Computed values

r2SCAN ΔSCF on r2SCAN+rVV10 geometries gives a surface O atom (bonded to 2 H and Hf; donating an H bond to F; 0.2 Å below the adsorbate-free surface's top heavy atom) beside reacted hexafluorobutadiene (split into F (on Hf) and C4F5 (on O)) on (-111) face of monoclinic-phase HfO2 hydroxylated to 2.3 terminal and 2.3 bridging OH nm⁻² with 2.3 coadsorbed H2O nm⁻² (surface concentration Γ = 0.76 nm⁻²) (remark: its lab check passed, but had no case like this; other products may be lower) an O 1s BE (vs. E_vac of the adsorbate-free surface, one-point calibration to experiment) of 538.90 eV, an O 1s binding energy shift relative to the substrate peak of 4.17 eV, an O 1s core-level shift excluding final-state screening, relative to the same line of the substrate of 2.22 eV and a final-state component of the O 1s CLS (referenced to the substrate line) of 1.95 eV.